LuNi (Pnma) (r2SCAN structure, axes b < c < a) was studied in DFT-HSE06, where its ballistic-limit conductance per cross-sectional area, current crossing the (111) plane equals 0.587 ×10¹⁵ S/m².
Within r2SCAN with a full core hole, an O atom (of a hydroxyl; neighbours Ga at 1.92 Å (which has 5 O), In at 2.21 Å (6 O), In at 2.52 Å (6 O); H at 0.969 Å; 0.97 Å from the defect) at interstitial H (charge +1; as a hydroxyl; nearest metals Ga at 2.4 Å, In at 2.6 Å, Ga at 2.9 Å, In at 3.0 Å and In at 3.2 Å) in amorphous InGaO_x (In/Ga = 1/1) (broadening of 1 eV, energy axis shifted so the ZnO peak matches experiment) (remark: such values missed their lab check; a learned potential made the glass) is found to have an O K-edge onset energy (σ = 0.25 Mb) of 534.03 eV, a spectral centroid E_c of the oxygen K-edge absorption in the range 528 to 548 eV of 539.50 eV, an energy position of peak 1 of 2 in the O K-edge X-ray absorption near-edge structure of 535.7 eV and an E_peak (O K-edge XAS, 2nd of 2 peaks) of 539.1 eV.
Within CCSD(T)//ωB97X-D3(BJ), the gas-phase EI fragmentation CF3CH2CF3 + e⁻ → [CF3CH2CF2]⁺ + F + 2e⁻ (parent molecule: 1,1,1,3,3,3-hexafluoropropane) is found to have a thermodynamic threshold energy at 0 K of 13.67 eV.
Y- and Ta-codoped o-ZrO2 (Pca2₁), Y at 3.12% and Ta at 3.12% of the cation sublattice (0 GPa, one Zr30YTaO64 quasirandom supercell, spatially uniform +P to −P switching, tetragonal pathway) was studied in DFT (LDA) (remark: the same calculation in r2SCAN+rVV10 missed its lab check; real films switch at far lower fields), where its intrinsic coercive field from max. dE/dP along the path, forward switching equals 10.6 MV/cm and its E_c (intrinsic, max. path slope, backward) equals 10.8 MV/cm.
Within LC-ωPBE-D3(BJ)/SMD//B3LYP-D4, the aqueous cleavage of the Si-O bond of Si(OH)-O at a bridgehead of the cage Si(OSiH2O)3SiH (a cluster model of SiO2) by HF (associative pathway, 3 additional explicit waters, etchant concentration 1 mol/L) (remark: this method missed its lab check) is found to have a reactant-complex free energy at 25 °C, referenced to the free reactants of 27.9 kJ/mol, a Gibbs energy of activation for TS1 measured from the separated reactants (Si-F formation and H transfer, 25 °C) of 58.8 kJ/mol, a ΔG(INT) vs. separated reactants (adduct, 25 °C) of 48.9 kJ/mol and a ΔG of the product complex vs. separated reactants (25 °C) of 5.2 kJ/mol.
Yttrium on a lattice site in silicon was studied in DFT-r2SCAN (remark: may be far off, from a poor partition), where its Bader charge on Y for defect charge state q = +1 equals 1.59 e, its Bader charge on Y for defect charge state q = 0 equals 1.62 e and its Bader charge on Y for defect charge state q = -1 equals 1.64 e.
Within PBE0-D3(BJ)//ωB97X-D3(BJ), the reaction SiOF(OH)(g) + e⁻ → SiOF(g) + OH⁺(g) + 2e⁻ (remark: not checked against measurements) is found to have a thermodynamic threshold energy at 0 K of 18.09 eV.
An antimony dopant on a silicon site in quartz (silicon dioxide) (No. 154) (charge 0, spin 1/2, about C1 symmetry, nucleus: Si with 4 O at 1.61 to 1.62 Å, 3.34 Å from the atom with the most spin) was studied in DD-PBE0 on HSE06 geometries (remark: the isotropic part lacks core polarization), where its Si-29 contact hyperfine constant equals -12.4 MHz and its ²⁹Si anisotropic hyperfine parameter b (with A∥ = a + 2b) equals -0.93 MHz.